monoclinic NaYHg₄O₄ (#15)
functional: r2SCAN meta-GGA
rigidity modulus: 21 GPa
elastic modulus (E): 55 GPa